First-principles data

We ran revPBE on CoGa2O4 [Fd-3m] (+2% uniaxial strain along [110], other dimensions held) and found that its magnetic moment is 0.0 Bohr magnetons per atom.

We ran LDA on orthorhombic FeNiB<sub>2</sub> [Amm2] (under biaxial strain of -1.5% in the (001) plane) and found that its magnetic moment is 0.2 Bohr magnetons per atom.

When tetragonal Ni<sub>2</sub>SiAl [P4/mmm] (at the lattice parameters of Ni<sub>2</sub>GaAl) is calculated with LDA, the magnetic moment is 0.0 Bohr magnetons per atom.

We ran RPBE on La2NiAlO6 [C2/m] and found that its magnetic moment is 0.1 Bohr magnetons per atom.